Computed values

* a 4-atom Cu cluster on bare AlN(10-10), lowest heaped or upright form: r²SCAN+rVV10 shortest Cu-Cu distance within the cluster 2.30 Å, shortest distance to a surface N atom 1.87 Å, net Bader charge on the cluster -0.22 e, net Hirshfeld spin moment on the cluster 0.0 μB, adhesion energy against the free cluster frozen in this shape (positive if bound) 5.87 eV
* a 5-atom Cu cluster on bare MgO(100), lowest heaped or upright form: r²SCAN+rVV10 shortest Cu-Cu distance within the cluster 2.30 Å, shortest distance to a surface O atom 1.95 Å, net Bader charge on the cluster -0.35 e, net Hirshfeld spin moment on the cluster 0.8 μB, adhesion energy against the free cluster frozen in this shape (positive if bound) 3.65 eV
* 3-atom copper cluster adsorbed on θ-TaN(0001) whose next N sites are all filled by NH, lowest in energy among the flat-lying isomers: DFT (PBEsol) (remark: a lower flat form between the capping groups may have been missed; an idealized termination) shortest Cu-Cu distance within the cluster 2.25 Å, shortest distance to a surface H atom 2.20 Å, net Bader charge on the cluster -0.34 e, net Hirshfeld spin moment on the cluster 0.0 μB, adhesion energy against the free cluster frozen in this shape (positive if bound) 1.18 eV
* clean GaAs(110) surface with an adsorbed Cu_4 cluster, lowest in energy among the flat-lying isomers: r²SCAN+rVV10 (remark: an atom lies within the surface; the flat form isn't level) shortest Cu-Cu distance within the cluster 2.41 Å, shortest distance to a surface Ga atom 2.38 Å, net Bader charge on the cluster 0.39 e, net Hirshfeld spin moment on the cluster 0.0 μB, adhesion energy against the free cluster frozen in this shape (positive if bound) 7.67 eV